{"formula": "Sc9Ga3O2", "sg": "P-3m1", "case": "(10-10) surface, ending in half a plane of Sc over ScGaO, 2 Sc and ScGa", "xc": "r²SCAN", "change in distance of the outermost Sc atoms from the slab midplane on relaxation [angstrom]": -0.08}
{"formula": "Mn2SnS4(010) surface", "sg": "Cmmm, No. 65", "case": "terminated by a half layer of SnS2, with Mn2S2 beneath", "xc": "r²SCAN", "change in distance of the outermost Sn atoms from the slab midplane on relaxation [angstrom]": -0.25, "change in distance of the outermost S atoms from the slab midplane on relaxation [angstrom]": 0.02}
{"formula": "HfZrO4(001) surface", "sg": "I41/a, No. 88", "case": "terminated by 2 O, with HfZr beneath", "xc": "r²SCAN", "change in distance of the outermost O atoms from the slab midplane on relaxation [angstrom]": -0.06}
{"formula": "ferrous pseudobrookite (FeTi2O5)", "case": "(100) surface, terminated by a half layer of FeTi2O5, with FeTi2O5 beneath", "xc": "r2SCAN+U", "change in distance of the outermost Fe atoms from the slab midplane on relaxation [angstrom]": -0.12, "change in distance of the outermost Ti atoms from the slab midplane on relaxation [angstrom]": -0.12}
{"formula": "Sr2Pd2Ge(010) surface", "sg": "Fdd2, No. 43", "case": "terminated by a half layer of Ge, with Sr beneath", "xc": "r²SCAN", "change in distance of the outermost Ge atoms from the slab midplane on relaxation [angstrom]": -0.31}
{"formula": "Ba2Ca2BiSbS(110) surface", "sg": "I4mm, No. 107", "case": "terminated by a half layer of Ca, with Ba2BiSbS beneath", "xc": "r2SCAN+rVV10", "change in distance of the outermost Ca atoms from the slab midplane on relaxation [angstrom]": -0.58}
{"formula": "Zr6ON", "sg": "R-3", "case": "(10-10) surface, ending in Zr6ON over Zr6ON", "xc": "r²SCAN", "change in distance of the outermost O atoms from the slab midplane on relaxation [angstrom]": -0.11, "change in distance of the outermost N atoms from the slab midplane on relaxation [angstrom]": -0.17}
{"formula": "SrBi2Nb2O9", "sg": "Cmc21", "case": "(110) surface, ending in O over Bi, O and NbO", "xc": "r²SCAN", "change in distance of the outermost O atoms from the slab midplane on relaxation [angstrom]": -0.17}
{"formula": "Nb2Pd3S8(110) surface", "sg": "Pbam, No. 55", "case": "Pd-terminated, with S, S and Nb beneath", "xc": "r²SCAN", "change in distance of the outermost Pd atoms from the slab midplane on relaxation [angstrom]": -0.07}
{"formula": "Co2ZnGa(001) surface", "sg": "I4/mmm, No. 139", "case": "terminated by a half layer of Co, with ZnGa beneath", "xc": "r²SCAN", "change in distance of the outermost Co atoms from the slab midplane on relaxation [angstrom]": -0.15}
{"formula": "epsilon-Cu3Sn(100) surface", "sg": "Pmmn, No. 59", "case": "Cu3Sn-terminated, with Cu3Sn beneath", "xc": "r²SCAN", "change in distance of the outermost Cu atoms from the slab midplane on relaxation [angstrom]": -0.07, "change in distance of the outermost Sn atoms from the slab midplane on relaxation [angstrom]": 0.24}
{"formula": "NiRuGa2(111) surface", "sg": "P4/mmm, No. 123", "case": "NiRuGa2-terminated, with NiRuGa2 beneath", "xc": "r²SCAN", "change in distance of the outermost Ru atoms from the slab midplane on relaxation [angstrom]": -0.11, "change in distance of the outermost Ga atoms from the slab midplane on relaxation [angstrom]": 0.18, "change in distance of the outermost Ni atoms from the slab midplane on relaxation [angstrom]": -0.11}
{"formula": "MgZnMnF6(10-12) surface", "sg": "P-31c, No. 163", "case": "terminated by 2 F, with 2 F and MgZn beneath", "xc": "r2SCAN+U", "change in distance of the outermost F atoms from the slab midplane on relaxation [angstrom]": -0.04}
{"formula": "BeSiP2", "sg": "I-42d", "case": "(001) surface, ending in half a plane of P over BeSi", "xc": "r²SCAN", "change in distance of the outermost P atoms from the slab midplane on relaxation [angstrom]": -0.01}
{"formula": "Sr4BiAsO(110) surface", "sg": "I4mm, No. 107", "case": "terminated by a half layer of Sr, with Sr2BiAsO beneath", "xc": "r2SCAN+rVV10", "change in distance of the outermost Sr atoms from the slab midplane on relaxation [angstrom]": -0.27}
{"formula": "SnNb2O6(001) surface", "sg": "C2/c, No. 15", "case": "O-terminated, with O and O beneath", "xc": "r²SCAN", "change in distance of the outermost O atoms from the slab midplane on relaxation [angstrom]": 0.06}
{"formula": "clinopyroxene CaMnSi2O6(11-1) surface", "case": "CaO-terminated, with Si beneath", "xc": "r2SCAN+U", "change in distance of the outermost O atoms from the slab midplane on relaxation [angstrom]": -0.06, "change in distance of the outermost Ca atoms from the slab midplane on relaxation [angstrom]": -0.33}
{"formula": "YTa6C3S6(010) surface", "sg": "C2/m, No. 12", "case": "Ta2CS2-terminated, with YTa2CS2 beneath", "xc": "r²SCAN", "change in distance of the outermost C atoms from the slab midplane on relaxation [angstrom]": -0.05, "change in distance of the outermost Ta atoms from the slab midplane on relaxation [angstrom]": -0.28, "change in distance of the outermost S atoms from the slab midplane on relaxation [angstrom]": 0.23}
{"formula": "Li4NpO5", "sg": "I4/m", "case": "(001) surface, ending in Li4NpO5 over Li4NpO5", "xc": "r²SCAN", "change in distance of the outermost Np atoms from the slab midplane on relaxation [angstrom]": 0.04, "change in distance of the outermost Li atoms from the slab midplane on relaxation [angstrom]": -0.16}
{"formula": "2H-CuScO2(21-30) surface", "sg": "P63/mmc, No. 194", "case": "CuO2-terminated, with 2 Sc beneath", "xc": "r²SCAN", "change in distance of the outermost Cu atoms from the slab midplane on relaxation [angstrom]": -0.11, "change in distance of the outermost O atoms from the slab midplane on relaxation [angstrom]": -0.04}
{"formula": "In3BiTe(001) surface", "sg": "P21/m, No. 11", "case": "In-terminated, with Te beneath", "xc": "r2SCAN+rVV10", "change in distance of the outermost In atoms from the slab midplane on relaxation [angstrom]": -0.40}
{"formula": "Mg2HgZnS4(102) surface", "sg": "I-42m, No. 121", "case": "Mg2HgZnS4-terminated, with Mg2HgZnS4 beneath", "xc": "r²SCAN", "change in distance of the outermost S atoms from the slab midplane on relaxation [angstrom]": 0.12, "change in distance of the outermost Zn atoms from the slab midplane on relaxation [angstrom]": -0.46, "change in distance of the outermost Mg atoms from the slab midplane on relaxation [angstrom]": -0.40, "change in distance of the outermost Hg atoms from the slab midplane on relaxation [angstrom]": -0.44}
{"formula": "Mn3Co(011) surface", "sg": "Immm, No. 71", "case": "terminated by a half layer of Mn, with Mn and Co beneath", "xc": "r²SCAN", "change in distance of the outermost Mn atoms from the slab midplane on relaxation [angstrom]": -0.06}
{"formula": "Ca2SbF(110) surface", "sg": "Cmce, No. 64", "case": "F-terminated, with Ca beneath", "xc": "r2SCAN+rVV10", "change in distance of the outermost F atoms from the slab midplane on relaxation [angstrom]": -0.20}
{"formula": "Ba3Co(CN)3(11-20) surface", "sg": "P63/m, No. 176", "case": "N-terminated, with Ba, CN and Ba beneath", "xc": "r²SCAN", "change in distance of the outermost N atoms from the slab midplane on relaxation [angstrom]": 0.00}
{"formula": "C2H4O6P2Sn2(010) surface", "sg": "P21/c, No. 14", "case": "O-terminated, with O and Sn beneath", "xc": "r2SCAN+rVV10", "change in distance of the outermost O atoms from the slab midplane on relaxation [angstrom]": 0.56}
{"formula": "PtCuIn4(001) surface", "sg": "P4/mmm, No. 123", "case": "terminated by a half layer of Cu, with 2 In beneath", "xc": "r²SCAN", "change in distance of the outermost Cu atoms from the slab midplane on relaxation [angstrom]": -0.39}
{"formula": "Zn2GeAs4(101) surface", "sg": "Pnma, No. 62", "case": "Zn2As-terminated, with As beneath", "xc": "r²SCAN", "change in distance of the outermost As atoms from the slab midplane on relaxation [angstrom]": 0.09, "change in distance of the outermost Zn atoms from the slab midplane on relaxation [angstrom]": -0.93}
{"formula": "UCr5P3(10-1) surface", "sg": "P21/m, No. 11", "case": "U-terminated, with 2 Cr beneath", "xc": "r²SCAN", "change in distance of the outermost U atoms from the slab midplane on relaxation [angstrom]": -0.21}
{"formula": "Rb2Pt3S4(001) surface", "sg": "Fmmm, No. 69", "case": "Rb-terminated, with 2 S beneath", "xc": "r2SCAN+rVV10", "change in distance of the outermost Rb atoms from the slab midplane on relaxation [angstrom]": 0.00}
{"formula": "Ti3O2(0001) surface", "sg": "R-3c, No. 167", "case": "O-terminated, with 3 Ti beneath", "xc": "r²SCAN", "change in distance of the outermost O atoms from the slab midplane on relaxation [angstrom]": -0.22}
{"formula": "MgAl2O4(001) surface", "sg": "Cmcm, No. 63", "case": "terminated by a half layer of O, with Al beneath", "xc": "r²SCAN", "change in distance of the outermost O atoms from the slab midplane on relaxation [angstrom]": -0.04}